compound  space group  system  theory  remark  result
α-cristobalite SiO2(101) with 4.9 single silanols per nm²  -  C atom (in C9H17HfN2O3; bonded to 2 H, N and O) of the adsorbed product of the step O-Hf(C5H5)(NMe2)2* + O3 → O-Hf(C5H5)(NMe2)(NMeCH2-OOOH)* (earlier: HfCp(NMe2)3 binds at O-H and loses NMe2 as HNMe2), coverage 0.61 per nm²  r2SCAN+rVV10  the product may have lower forms  shortest bond length C-H 1.09 Å; longest bond length C-H 1.10 Å; bond length C-N 1.41 Å; bond length C-O 1.47 Å; height above the adsorbate-free surface's top heavy atom 2.7 Å
BH2F* on Rh(111)  -  -  r2SCAN+rVV10//rev-vdW-DF2  the same calculation in rev-vdW-DF2 missed its lab check on binding energies; some starts fell apart, so it may be short-lived; the slab's lower magnetic state isn't used  harmonic free energy of adsorption at 10 Pa (200 °C) 0.78 eV; harmonic free energy of adsorption at 10 Pa (300 °C) 0.96 eV; harmonic free energy of adsorption at 10 Pa (400 °C) 1.13 eV
aqueous CH5N  -  singlet; ligand, in any protonation state: methylamine  ωB97M-V/SMD//B3LYP-D4 with no outer waters  -  HOMO energy -9.312 eV; LUMO energy (may be a diffuse state) 1.459 eV; continuum solvation energy -15.6 kJ/mol; dipole moment 1.86 D
monoclinic HfO2  P21/c  Ni on Hf's site, in the growth that favours it most, with chemical potentials relative to the elements of -1.31 eV for Ni and -9.21 eV for Hf  r2SCAN with HSE06 band edges  an unsure finite-size correction; not checked against measurements  formation energy with Fermi level at valence band top (charge -4) 16.92 eV
C2/m β-Ga2O3 with 8.33% Nb-for-Ga substitution (3.2×10²¹ dopants per cm³)  -  ordered neutral dopants, site CN = 6 (O neighbors), undoped-host lattice (r2SCAN), site sym. m, w/o SOC  TASK on r2SCAN geometries  the same calculation in HSE06 missed its lab check; dopant states pin the Fermi level, so the carrier count is an estimate  rise of the absorption edge (undoped host with as many electrons in rigid bands) 0.248 eV; optical effective mass (undoped host with as many electrons in rigid bands) 0.328 m_e; unscreened plasma energy (undoped host with as many electrons in rigid bands) 0.632 eV
pseudomorphic Zn on TiN(111), with a full layer of O in the places of the next N  -  3 monolayers  r2SCAN+rVV10  an idealized termination  work function 4.53 eV; shortest distance from the first layer to substrate O 1.99 Å; Bader charge per atom of the first layer 0.32 e; magnitude of the top layer's Hirshfeld spin moment per atom 0.00 μB
gas-phase reaction InCl2(Me-amd) → InCl(Me-amd) + Cl  -  Me-amd: N,N'-dimethylacetamidinato  CCSD(T)//PBE0-D3(BJ)  not checked against measurements  bond dissociation enthalpy at 298 K 390.1 kJ/mol
tetragonal SrTiO3  I4/mcm  Al on Ti's site, charge 0, spin 1/2, about C1 symmetry, nucleus: O with 2 Ti at 1.95 to 2.01 Å and 2 Sr at 2.64 to 2.65 Å, 2.72 Å from the atom with the most spin  hybrid DFT (HSE06)  this charge is never the stable one; some of the distortion may be the host's own  net p spin on the atom (in its PAW sphere) 0.061 electrons